Computed values

GGA-PBEsol predicts that ZnCd3STe3 (space group R3m) has a shear modulus (Hill average) of 16.62 GPa, a Young's modulus (Hill average) of 44.55 GPa, an elastic constant C11 of 72.11 GPa, an elastic constant C12 of 33.77 GPa and an elastic constant C13 of 31.36 GPa.

MACE-MPA-0 (machine-learned potential) predicts that trigonal Ca₃LaAl₈ (space group P3m1, No. 156) has an elastic constant C44 of 39.73 GPa, a Poisson's ratio (Hill average) of 0.231, a longitudinal speed of sound in a polycrystal of 6.123 km/s, a transverse speed of sound in a polycrystal of 3.620 km/s and an elastic Debye temperature of 429.2 K.

MACE-MPA-0+D3(BJ) (machine-learned potential) gives monoclinic CsRbCdMg₂O₄ (space group Cm, No. 8) (remark: without LO-TO splitting) a highest zone-center phonon of 547 cm-1.

In experiments on unstrained BeO (P63mc), the band gap is 10.59 eV (ground-state structure, not zinc-blende). HSE predicts that bromellite (beryllium oxide) (under biaxial strain of +1.5% in the (112̄0) plane, other dimensions fixed) has a calculated band gap of 9.17 eV.

AM05 gives orthorhombic aluminum vanadate (space group Cmcm, No. 63) a volume of 10.9 Å³/atom.

r²SCAN predicts that cubic Be₅Pt (space group F4̄3m, No. 216) (under biaxial strain of -2.4% in the (001) plane) has a volume of 8.5 Å³/atom.

GGA-PBEsol predicts that rhombohedral AgCu (space group R3̄m, No. 166) (in the unit cell of PtCu) has a density of states within about 0.2 eV of the Fermi level of 0.276 states/eV per atom, a mean Fermi velocity of 12.28 10⁵ m/s, a Drude plasma energy (mean over directions) of 9.125 eV, a Drude plasma energy (in the basal plane) of 9.185 eV, a Drude plasma energy (along c) of 9.004 eV and a resistivity times mean free path, ρλ (mean over directions) of 7.378 10⁻¹⁶ Ω m².

LDA predicts that hexagonal ZrRuC (space group P6̄2m, No. 189) has a density of states within about 0.2 eV of the Fermi level of 0.533 states/eV per atom.